DFT results

antipolar orthorhombic (Pbca) Hf0.5Zr0.5O2 with Y on 6.25% of the cation sites and compensating vacancies on 1.56% of the O sites (clamped to the polar phase's (001) plane at -3% biaxial strain, in its own lowest orientation, one quasi-random Hf15Zr15Y2O63 cell) was studied in PBEsol (remark: not checked against measurements), where its shortest axis of the pseudocubic unit cell equals 4.898 Å, its intermediate edge length of the pseudocubic cell equals 5.096 Å and its largest pseudocubic lattice parameter equals 5.295 Å.